Simulation summary

## (0001) facet of wurtzite-type ZnO bearing 5.6 bridging hydroxyl (OH) groups per square nanometer, reaction MoO2Cl2 → MoO2Cl* + Cl* at a full inhibitor layer of (dimethylamino)trimethylsilane (bound by SiMe3(NMe2) + H* → SiC3H9* + C2H7N; 2.8 per nm²), cell footprint 1.44 nm²
r2SCAN+rVV10 results
remark: the polar slab has an unscreened field
partial charge of the reacting Zn atom at the transition state from Bader analysis: 1.30 e
partial charge of the reacting O atom at the transition state from Bader analysis: -1.18 e
partial charge of the reacting Mo atom at the transition state from Bader analysis: 2.56 e
partial charge of the reacting Cl atom at the transition state from Bader analysis: -0.66 e